r2SCAN predicts that Cu$_{3}$PSe$_{3}$S (#8) has an rms atomic displacement of copper per Cartesian direction at 0 K of 0.053 angstrom, an rms atomic displacement of phosphorus per Cartesian direction at 0 K of 0.047 angstrom, an rms atomic displacement of selenium per Cartesian direction at 0 K of 0.042 angstrom and an rms atomic displacement of sulfur per Cartesian direction at 0 K of 0.051 angstrom.

r2SCAN predicts that Sr2CaAl2P4 (C2/m) (at 300 K) has a size of cubic forces relative to harmonic forces in per cent for classical thermal motion of 18, a Γ$_{4ph}$ as a percentage of Γ$_{total}$ for heat-carrying phonons of 7 and a percentage of lattice thermal conductivity from wave-like tunnelling of 4.

r2SCAN gives EuBi$_{2}$O$_{4}$I (#123) (at 300 K) a size of cubic forces relative to harmonic forces in per cent for classical thermal motion of 16, a Γ$_{4ph}$ as a percentage of Γ$_{total}$ for heat-carrying phonons of 14 and a percentage of lattice thermal conductivity from wave-like tunnelling of 3.

r2SCAN gives La$_{3}$CrWO$_{6}$S$_{3}$ (#176) (at 600 K) a phononic part of the thermal conductivity of 1.9 W m-1 K-1, a lattice thermal conductivity without isotope scattering of 1.9 W m-1 K-1, a lattice thermal conductivity including grain-boundary scattering (100 nm grains) of 1.6 W m-1 K-1, a thermal diffusivity of the lattice of 0.74 mm²/s, a constant-volume heat capacity of 2.56 MJ/(m³ K) and a heat-capacity-weighted anharmonic linewidth (% of frequency) of 4.1.

HSE06 gives Na2CoGeO4 (Pc) an electronic dielectric constant of 2.81, a refractive index of 1.68, an optical anisotropy Δn of 0.024, a sub-gap reflectivity R of 0.064 and an electronic polarizability α$_{e}$ of 9.61 Å³ per formula unit.

r2SCAN gives monoclinic strontium monoaluminate a specific heat c at room temperature of 0.599 kJ/(kg K).

r2SCAN+SOC predicts that p-type transport in Zr$_{2}$Al$_{4}$C$_{5}$ (#166) (remark: The undoped crystal's own electrons and holes change the coefficient by 10 μV/K or more up to 10²¹ per cm³ at 300 K, up to 10²¹ at 600 K and up to 10²¹ at 900 K, and the second set's often at heavier doping and lower temperature too. Those values, of which some even have their sign reversed, hang on the overlap, and on giving electrons and holes the same relaxation time. r2SCAN can close a real gap. HSE06 gives these bands no gap) has a Seebeck coefficient at 900 K and a carrier concentration of 1e+18 cm⁻³ of -7 μV K⁻¹, a Seebeck coefficient at 900 K and a carrier concentration of 1e+19 cm⁻³ of -6 μV K⁻¹, a Seebeck coefficient at 900 K and a carrier concentration of 1e+20 cm⁻³ of -6 μV K⁻¹ and a Seebeck coefficient at 900 K and a carrier concentration of 1e+21 cm⁻³ of -2 μV K⁻¹.

r2SCAN predicts that ZnTaO3F (P-1) has a mean Zn on-site force constant of 178 N/m, a mean Ta on-site force constant of 649 N/m, a mean O on-site force constant of 268 N/m and a mean F on-site force constant of 112 N/m.

r2SCAN gives ZnSO4 (F-43m) (remark: has imaginary modes; without LO-TO splitting) a top zone-centre optical mode of 1172 cm^-1.

r2SCAN gives NaLa$_{2}$TaO$_{6}$ (#14) a highest polar longitudinal optical phonon frequency of 656 cm^-1.

r2SCAN predicts that Li2TaO3 (Fddd) has an rms atomic displacement of lithium per Cartesian direction at 0 K of 0.095 angstrom, an rms atomic displacement of tantalum per Cartesian direction at 0 K of 0.027 angstrom and an rms atomic displacement of oxygen per Cartesian direction at 0 K of 0.054 angstrom.

HSE06+SOC gives free carriers (electrons) in Ba$_{2}$PtO$_{3}$ (#71) a Seebeck coefficient at room temperature and a carrier concentration of 1e+18 cm⁻³ of -578 μV K⁻¹, a Seebeck coefficient at room temperature and a carrier concentration of 1e+19 cm⁻³ of -381 μV K⁻¹, a Seebeck coefficient at room temperature and a carrier concentration of 1e+20 cm⁻³ of -197 μV K⁻¹ and a Seebeck coefficient at room temperature and a carrier concentration of 1e+21 cm⁻³ of -57 μV K⁻¹.

r2SCAN+SOC predicts that electrons in ScF3 (R-3c) has a maximum PF/τ at room temperature of 41 ×10¹⁰ W/(m K² s), a maximum PF/τ at 600 K of 72 ×10¹⁰ W/(m K² s) and a maximum PF/τ at 900 K of 87 ×10¹⁰ W/(m K² s).

r2SCAN+SOC predicts that BaZnGe (P63/mmc) (remark: The undoped crystal's own electrons and holes change the coefficient by 10 μV/K or more up to 10²¹ per cm³ at 300 K, up to 10²¹ at 600 K and up to 10²¹ at 900 K, and the second set's often at heavier doping and lower temperature too. Those values, of which some even have their sign reversed, hang on the overlap, and on giving electrons and holes the same relaxation time. r2SCAN can close a real gap. HSE06 gives these bands no gap) has an undoped thermopower S at room temperature with relaxation time inversely proportional to the DOS of 7 μV K⁻¹, an undoped thermopower S at 600 K with relaxation time inversely proportional to the DOS of 9 μV K⁻¹ and an undoped thermopower S at 900 K with relaxation time inversely proportional to the DOS of 12 μV K⁻¹.

r2SCAN predicts that CuWO$_{3}$F$_{2}$ (#11) (at 300 K) has a phononic part of the thermal conductivity of 3.7 W m-1 K-1, a lattice thermal conductivity without isotope scattering of 3.7 W m-1 K-1, a lattice thermal conductivity including grain-boundary scattering (100 nm grains) of 3.1 W m-1 K-1, a thermal diffusivity of the lattice of 1.5 mm²/s, a constant-volume heat capacity of 2.53 MJ/(m³ K) and a heat-capacity-weighted anharmonic linewidth (% of frequency) of 3.3.

r2SCAN+SOC gives p-type transport in LiSrAs (#62) a maximum PF/τ at room temperature of 4.4 ×10¹⁰ W/(m K² s), a maximum PF/τ at 600 K of 15 ×10¹⁰ W/(m K² s) and a maximum PF/τ at 900 K of 28 ×10¹⁰ W/(m K² s).